{"formula": "Hf6CuZn5", "sg": "Immm", "case": "(001) surface, 13.8 Å film", "xc": "HSE06 hybrid DFT", "calculated band gap Eg [eV]": 0.00}